Calculated properties

With r2SCAN meta-GGA, we obtain for zirconium ditelluride (space group No. 36) (remark: doubtful) a DOS within ~0.4 eV of E_F of 0.255 states/eV per atom.
With DFT (PBEsol), we obtain for Vac_Ni[0] (next to 4 Ge and 8 Ni) in Ni6TiGe (space group No. 123) (32-site supercell) a DOS within ~0.4 eV of E_F of 0.566 states/eV per atom.